Relaxed structures from a DFT study of an O vacancy near the interface of Al2O3 on In0.5Ga0.5As(110)

They can include metastable forms and reference structures, such as a clean host or a free molecule. Learned potentials proposed many of the starting structures, and made any amorphous part.

A periodic cell (Al120As108Ga60H8In48O179), relaxed in HSE06:
523
Lattice="11.849 12.4576 0 -11.849 12.4576 0 0.4713 -0.3127 30.4117" pbc="T T T"
As 7.519 8.104 0.086
As 1.624 4.052 0.151
As 1.639 8.14 0.195
As -4.489 8.207 0.172
As 1.681 16.413 0.201
As -10.265 12.344 0.271
Ga -2.705 18.691 0.334
As 1.609 12.289 0.355
As 7.818 16.557 0.414
As 1.752 20.413 0.357
Ga 3.101 6.097 0.491
As -4.057 16.508 0.48
Ga 8.967 9.963 0.648
Ga -2.785 14.32 0.64
Ga 9.074 14.353 0.647
Ga 3.242 18.323 0.56
Ga -2.944 6.416 0.665
Ga -2.912 9.989 0.721
Ga -9.1 10.237 0.724
As -4.096 12.218 0.838
As 7.78 12.232 0.818
Ga -9.111 14.467 0.849
Ga 2.749 10.184 0.883
Ga 2.747 14.369 0.936
H -3.291 12.239 2.124
H 8.613 12.229 2.085
In 0.232 4.051 2.373
In 0.283 8.14 2.439
In 6.173 8.075 2.353
In 0.23 16.486 2.4
In -5.774 8.122 2.459
In 0.157 12.258 2.536
In -5.748 16.506 2.504
In 6.154 16.487 2.51
As -1.465 18.49 2.499
In 0.16 20.507 2.504
In 0.171 24.72 2.496
As -1.347 1.949 2.627
As -1.402 6.122 2.555
As 4.469 6.083 2.566
As -7.482 10.133 2.571
As -1.408 10.145 2.646
As 4.477 10.113 2.612
As -1.363 14.39 2.635
As 4.487 14.448 2.644
As -7.413 14.459 2.611
As 4.501 18.499 2.649
As -1.396 22.612 2.597
In -6.028 12.28 2.67
In 5.875 12.276 2.687
As 1.705 4.034 4.578
Ga -2.814 6.091 4.627
Ga 3.151 6.069 4.644
As -4.231 8.143 4.591
As 1.749 8.126 4.615
As 7.637 8.127 4.556
Ga 9.003 10.192 4.638
As -10.134 12.301 4.624
As 1.744 12.282 4.639
Ga -2.857 14.365 4.645
As -4.205 16.446 4.623
As 7.685 16.449 4.626
As 1.701 16.45 4.602
Ga -2.82 18.521 4.601
As 1.731 20.56 4.601
Ga -8.805 10.202 4.686
Ga -2.865 10.213 4.657
Ga 3.108 10.195 4.694
As -4.277 12.288 4.658
As 7.621 12.287 4.664
Ga -8.791 14.411 4.689
Ga 3.082 14.39 4.712
Ga 9.023 14.36 4.657
Ga 3.117 18.485 4.686
As -1.467 1.914 6.727
In 0.117 4.003 6.667
As -1.477 6.078 6.708
As 4.469 6.062 6.725
In -5.805 8.136 6.695
In 6.071 8.133 6.672
In 0.117 8.152 6.66
As -7.401 10.216 6.723
As -1.482 10.232 6.702
As 4.478 10.215 6.747
In 0.131 12.297 6.705
As -1.49 14.354 6.723
In -5.787 16.445 6.719
In 0.099 16.438 6.68
In 6.067 16.444 6.707
As -1.489 18.515 6.699
As 4.462 18.511 6.741
In 0.104 20.585 6.663
As -1.477 22.676 6.697
In 0.118 24.751 6.704
In -5.818 12.307 6.774
In 6.059 12.301 6.772
As -7.413 14.386 6.751
As 4.457 14.376 6.767
As 1.697 8.15 8.748
As 1.69 20.599 8.745
As 1.679 4.001 8.778
Ga -2.842 6.071 8.79
Ga 3.066 6.07 8.765
As -4.208 8.149 8.773
As 7.647 8.143 8.771
Ga -8.787 10.215 8.788
Ga -2.846 10.23 8.772
Ga 3.077 10.217 8.797
Ga 9.008 10.223 8.774
As -10.153 12.296 8.792
As -4.222 12.302 8.841
As 1.701 12.294 8.8
As 7.644 12.304 8.843
Ga -8.802 14.386 8.816
Ga -2.839 14.366 8.821
Ga 3.053 14.381 8.825
Ga 9.017 14.373 8.814
As -4.206 16.44 8.809
As 1.671 16.445 8.785
As 7.647 16.446 8.796
Ga -2.84 18.521 8.795
Ga 3.052 18.515 8.775
As 4.459 6.066 10.803
In -5.813 8.142 10.849
In 0.111 8.161 10.833
As -7.395 10.223 10.839
As -1.501 10.235 10.837
As 4.465 10.221 10.848
As 4.452 18.523 10.802
In 0.102 20.613 10.833
As -1.503 22.69 10.846
As -1.491 1.917 10.906
In 0.111 3.989 10.889
As -1.483 6.072 10.87
In 6.047 8.139 10.855
In -5.837 12.324 10.913
In 0.119 12.302 10.894
In 6.018 12.323 10.909
In 11.965 12.3 10.889
As -7.438 14.382 10.893
As -1.499 14.368 10.921
As 4.414 14.38 10.898
In -5.818 16.433 10.88
In 0.103 16.439 10.898
In 6.026 16.435 10.861
As -1.489 18.524 10.883
Ga -2.959 10.27 12.843
As 1.747 4.006 12.947
Ga -2.913 6.045 12.909
Ga 3.112 6.077 12.859
As -4.256 8.138 12.947
As 1.743 8.156 12.877
Ga -8.709 10.223 12.935
Ga 3.151 10.219 12.943
Ga 8.887 10.267 12.858
Ga -2.91 18.502 12.935
Ga 3.098 18.534 12.853
As 1.734 20.615 12.875
As 7.589 8.135 12.968
As -10.104 12.28 12.956
As -4.318 12.335 13.036
As 1.752 12.275 12.956
As 7.531 12.334 13.032
Ga -8.752 14.375 13.01
Ga -2.887 14.366 13.009
Ga 3.094 14.373 13.015
Ga 8.957 14.366 12.979
As -4.28 16.441 12.999
As 7.567 16.441 12.974
As 1.74 16.461 12.951
In -0.03 8.163 14.795
As -1.577 10.229 14.828
In -0.038 20.616 14.797
As -1.507 6.028 14.935
In 0.042 12.259 14.929
In 11.875 12.25 14.926
As -1.59 22.679 14.854
As -1.391 1.946 14.972
In 0.169 4.015 15.029
As 4.375 6.087 14.976
As -7.339 10.256 15.025
As 4.51 10.254 15.038
As -1.377 14.407 15.009
In 0.176 16.481 15.046
As -1.515 18.486 14.972
As 4.368 18.549 14.959
In -5.837 8.125 15.053
In 6.021 8.126 15.092
As -7.39 14.394 15.139
As 4.446 14.379 15.143
In -5.836 16.478 15.139
In 5.981 16.47 15.09
In -5.661 12.362 15.35
In 6.187 12.359 15.346
Ga 2.567 18.787 16.648
Ga 2.564 6.344 16.655
Ga -9.075 9.942 16.747
Ga 2.767 9.958 16.758
Ga -2.894 10.266 16.907
Ga 8.95 10.262 16.946
Ga -2.867 6.016 16.999
As -10.145 12.231 16.951
As 1.69 12.24 16.983
Ga -9.014 14.422 17.011
Ga 2.826 14.436 17.028
As -3.922 16.278 16.999
As 7.878 16.283 16.951
As 1.083 8.21 17.064
Ga -2.845 18.484 17.073
As 1.088 20.659 17.059
As -4.259 8.075 17.172
As 7.591 8.081 17.228
As 1.474 4.162 17.307
Ga -2.234 14.231 17.344
Ga 9.528 14.239 17.267
As 1.484 16.623 17.316
As -4.02 12.422 17.425
As 7.797 12.412 17.442
O 3.564 6.695 18.245
H -8.349 9.516 18.196
H 3.499 9.521 18.206
H 7.087 16.358 18.237
O 3.554 19.139 18.247
O -1.481 10.048 18.279
H -4.705 16.341 18.295
O -1.508 22.495 18.335
O -1.115 2.827 18.425
O -1.065 15.349 18.497
O -1.907 5.561 18.815
O -8.425 13.96 18.901
O 3.403 13.965 18.93
O -1.891 18.056 18.887
Al -0.561 4.432 19.031
O -1.345 13.009 19.009
O 10.475 12.96 19.038
O -6.836 16.62 19.106
O 4.975 16.597 19.136
Al -0.834 11.407 19.195
Al -0.519 16.96 19.15
Al 11.002 11.38 19.256
Al -9.725 12.628 19.294
Al 2.118 12.658 19.338
Al 3.857 5.421 19.39
Al 3.87 8.045 19.36
Al 3.818 17.86 19.399
Al 3.853 20.487 19.364
Al -4.781 8.507 19.616
O -6.585 9.124 19.567
O 5.273 9.139 19.58
Al 7.071 8.534 19.684
Al -2.086 9.17 19.715
O -3.769 9.934 19.68
O -3.054 7.722 19.846
O 8.083 9.957 19.792
O 0.807 11.251 19.783
Al -2.099 21.634 19.782
O 0.815 23.697 19.775
Al -0.689 1.855 19.928
O -3.065 20.19 19.91
Al -0.682 14.348 19.982
Al -7.8 15.244 19.952
Al 4.002 15.239 20.002
O -5.551 11.649 20.062
O 6.308 11.645 20.142
O 1.118 1.423 20.232
O 2.822 4.199 20.184
Al -2.856 6.084 20.219
O -8.603 11.299 20.198
O 3.25 11.306 20.21
O 2.778 16.654 20.212
O 2.293 8.422 20.287
O 1.11 13.897 20.294
Al -2.829 18.562 20.308
O 2.27 20.872 20.282
O 0.711 5.776 20.387
O 4.579 6.696 20.406
Al -6.937 10.669 20.35
Al 4.916 10.669 20.388
O -5.886 14.854 20.411
Al -5.59 16.579 20.377
Al 6.232 16.551 20.392
O 0.669 18.199 20.352
O 4.551 19.137 20.409
O -4.5 5.446 20.5
Al 1.923 10.15 20.518
O 5.927 14.834 20.45
O -4.489 17.94 20.548
Al 1.914 22.601 20.54
O -0.916 3.643 20.697
O -0.555 8.61 20.659
O -1.758 10.82 20.748
Al -3.733 11.27 20.748
Al -5.51 13.222 20.738
O -0.559 21.092 20.684
O 10.105 10.818 20.838
Al 6.31 13.213 20.822
O -0.929 16.123 20.782
Al 0.767 19.906 20.83
Al 0.804 7.465 20.853
Al 8.126 11.269 20.895
O -3.785 13.06 21.1
O 8.043 13.065 21.178
Al 1.686 4.711 21.429
O -5.103 8.011 21.392
O 6.744 8.06 21.461
Al 1.658 17.173 21.481
Al -5.953 6.432 21.554
Al 5.918 6.458 21.567
O -8.266 14.697 21.639
Al 1.898 1.871 21.733
O -1.174 13.707 21.694
O 10.692 13.695 21.673
O 3.52 14.727 21.697
O -2.013 5.994 21.831
Al 1.828 14.37 21.826
O -6.446 17.087 21.85
O 5.41 17.081 21.876
O -2.003 18.453 21.928
Al -0.644 10.028 21.952
O -6.597 12.943 22.045
Al -0.638 22.447 22.028
O 1.211 10.018 22.134
O -6.842 10.249 22.104
O 4.993 10.226 22.134
O 5.151 12.938 22.069
Al -1.624 4.271 22.199
Al -2.829 13.934 22.236
Al 9.052 13.939 22.25
O 1.222 22.499 22.172
Al -1.622 16.722 22.308
O 1.18 3.286 22.448
O -4.072 10.555 22.382
Al -5.363 9.315 22.54
O 1.112 15.789 22.543
Al 6.512 9.372 22.631
O 7.798 10.626 22.554
O -3.097 15.656 22.637
O 8.773 15.665 22.615
O 0.578 19.596 22.613
O 2.621 5.51 22.689
O 0.577 7.152 22.678
O 2.656 18.004 22.659
O -10.361 13.028 22.898
Al -0.3 0.461 22.994
Al -1.211 7.226 22.951
O 1.417 13.07 22.985
Al -6.994 14.502 22.965
Al 4.784 14.507 23.015
O 5.171 6.676 23.141
Al -0.378 12.961 23.078
O 5.185 19.145 23.139
Al -1.161 19.625 23.11
O -1.412 8.953 23.155
Al -7.06 11.678 23.208
Al 4.697 11.654 23.211
Al 4.321 5.107 23.291
O -0.78 11.31 23.291
Al 4.313 17.579 23.32
O -1.336 21.381 23.288
O 11.088 11.313 23.356
O -0.672 4.463 23.661
Al 1.949 9.716 23.701
O -2.883 12.947 23.706
Al 1.99 22.219 23.732
O 2.879 8.242 23.817
O 9.004 13.055 23.787
O -0.769 16.904 23.825
O 2.881 20.731 23.819
Al 1.957 6.689 23.88
Al -3.879 11.448 23.941
O -5.377 14.474 23.875
O 6.409 14.47 23.874
Al 1.941 19.148 23.869
O -7.529 15.954 24.007
O 3.191 10.933 24.12
O -8.598 10.981 24.123
O -7.718 13.268 24.137
Al -4.234 15.803 24.13
Al 7.577 15.776 24.1
O 4.263 15.971 24.062
Al 0.572 3.126 24.209
O -5.706 8.802 24.166
O 6.142 8.766 24.226
Al 7.906 11.636 24.179
O -5.579 11.747 24.164
O 6.155 11.715 24.174
O 4.058 13.255 24.185
O -0.508 1.663 24.279
Al 4.511 7.715 24.379
Al -9.458 13.125 24.435
O -0.66 14.094 24.394
Al 0.427 15.587 24.383
Al 4.506 20.178 24.377
Al 2.311 13.178 24.519
O -1.73 6.767 24.57
Al -1.128 10.098 24.575
O 6.938 17.238 24.645
O -4.927 17.238 24.684
O -1.795 19.214 24.706
Al -1.087 22.556 24.668
O 2.121 2.343 24.898
O 3.588 6.087 24.882
O 0.691 9.736 24.904
O -2.978 10.321 24.934
O 3.597 18.584 24.893
O 2.044 14.838 24.984
O 0.746 22.354 24.977
O 8.993 10.507 25.052
Al 9.782 13.966 25.124
Al -0.613 5.405 25.207
Al -2.334 13.778 25.229
O 0.877 18.873 25.179
Al 5.785 13.109 25.294
Al -5.836 13.173 25.259
O 8.848 15.442 25.329
O 0.899 6.463 25.358
O -3.028 15.405 25.379
Al -0.552 17.929 25.389
Al -8.101 15.339 25.547
Al 3.653 15.422 25.622
O 0.262 3.909 25.792
Al 6.492 8.5 25.941
Al -5.285 8.554 25.865
Al 3.262 11.09 25.933
Al -8.452 11.159 25.941
O 7.506 12.799 25.9
O -4.126 12.946 25.934
O -4.34 7.048 26.043
O 2.026 12.347 26.033
O -9.729 12.381 26
O 0.204 16.381 25.989
Al -2.59 7.069 26.102
O -7.018 8.237 26.101
O 4.761 8.213 26.121
O -4.384 19.479 26.124
Al -2.637 19.476 26.233
O -6.852 11.573 26.305
O 4.848 11.578 26.316
O -6.819 14.326 26.324
Al -5.032 17.776 26.315
Al 6.796 17.816 26.26
O -1.083 10.364 26.355
O 4.907 14.341 26.366
Al 3.768 5.692 26.613
Al 3.685 18.21 26.633
O -1.021 22.498 26.606
O 3.002 4.058 26.7
O -1.654 5.692 26.702
O -9.211 9.847 26.834
O 2.491 9.78 26.813
Al 0.632 9.995 26.76
Al -2.862 10.134 26.758
Al 8.836 10.17 26.791
O 10.141 13.916 26.811
O 2.926 16.578 26.799
Al 0.838 22.482 26.794
O -4.704 9.854 26.896
O 7.045 9.886 26.888
O -1.785 13.812 26.884
O -1.607 18.244 26.933
O 5.296 17.939 26.998
O 5.338 5.475 27.085
Al 1.161 6.87 27.108
Al 8.944 15.579 27.118
Al 1.336 3.747 27.186
O -2.403 8.399 27.24
Al -2.873 15.551 27.166
O -2.591 20.871 27.322
O 2.868 7.019 27.419
Al 1.275 16.253 27.385
Al 3.687 8.623 27.505
Al -8.027 8.654 27.497
O -4.134 16.797 27.512
O 7.685 16.819 27.468
O 0.288 8.322 27.566
Al 7.817 12.832 27.63
O 2.975 19.534 27.628
Al -6.04 10.8 27.684
Al 5.672 10.811 27.684
Al -3.886 12.836 27.693
O 0.955 2.069 27.765
Al 1.737 12.837 27.814
Al -10.062 12.893 27.75
O 0.935 14.482 27.85
O 0.515 20.855 27.82
O 0.493 24.06 27.847
O 0.733 5.314 27.909
O 9.06 11.571 27.889
O -2.785 11.47 27.98
O 0.484 11.507 27.953
Al -6.867 13.709 28.065
Al 4.895 13.731 28.105
Al -1.116 21.344 28.112
Al -0.752 1.961 28.188
Al -0.778 14.308 28.218
O 8.004 14.474 28.157
O 0.735 17.815 28.249
O -1.486 3.57 28.254
Al -1.004 5.261 28.292
O -5.529 12.389 28.297
O 6.223 12.384 28.315
O 3.35 13.039 28.32
O -8.445 13.065 28.252
O -3.81 14.474 28.254
O -1.443 15.945 28.259
O 4.698 9.627 28.462
O -7.054 9.656 28.496
Al 1.437 19.466 28.505
Al -1.204 8.275 28.589
Al -1.074 17.669 28.556
Al 10.712 11.661 28.714
Al -1.139 11.494 28.783
Al 6.938 15.799 28.828
Al -4.891 15.779 28.883
O -6.424 15.058 29.023
O 5.421 15.07 29.034
O -1.351 6.629 29.311
O -1.26 22.482 29.425
O -1.279 9.818 29.475
O -1.17 13.174 29.499
O 10.698 13.292 29.455
H 4.629 5.785 29.739
H 4.742 18.132 29.793
